Calculated properties

| Crystal | Symmetry | System | Functional | Remark | Relative energy vs. the Pnma polymorph [meV/atom] |
|---|---|---|---|---|---|
| anatase-type SnO2 | I41/amd | - | LDA | doubtful: it includes the strain energy of another functional's geometry | -50.73 |
| NiGe | P6/mmm | - | PET-OMat-S (machine-learned potential) | - | 67.16 |
| Ni2In-type CaH2 | P63/mmc | relaxed from Cmcm | r2SCAN | - | 60.92 |
| HfSi | P63/mmc | - | PET-OMAD-S (machine-learned potential) | - | 800.6 |
| anatase-type ZrO2 | - | - | LDA | - | 40.75 |
| ScYO3 | P63/mmc | - | SevenNet-l3i5 (machine-learned potential) | - | 5.83 |
| NiSi | Fm-3m | - | PET-OMat-S (machine-learned potential) | - | 511.2 |
| TlAgTe | Cmcm | - | PBEsol | - | 8.73 |
| WP | I41md | - | rSCAN | doubtful: it includes the strain energy of another functional's geometry | 4.17 |
| LaYO3 | P21/m | - | WC | doubtful: it includes the strain energy of another functional's geometry | 63.44 |
| Ca2SiO4 | P21/m | - | r2SCAN | - | 35.11 |